Calculated properties

GFN1-xTB (tight binding) predicts that orthorhombic AsGa2In2N3 in Pmm2 (remark: without LO-TO splitting) has a highest Γ-point phonon frequency of 437 1/cm. GGA-PBEsol predicts that Zr8Se3S in Imm2 has a ΔEf of -1.0 eV atom⁻¹. GGA-PBEsol predicts that CaTi2O5 in Pmmn has a cell length a of 3.585 Å, a unit cell dimension b of 11.58 Å, a c-axis length of 4.895 Å, a mass density of 3.527 g/cm³ and a mean NN distance of 1.874 Å. GGA-PBEsol gives cubic antiperovskite Mg3NSb a min. optical phonon freq. at Γ (imag. as negative) of 152.5 1/cm, a Tr(κL)/3 at 300 K of 8.285 W m-1 K-1 and a Tr(κL)/3 at 300 K with zero isotopic mass variance of 8.500 W m-1 K-1.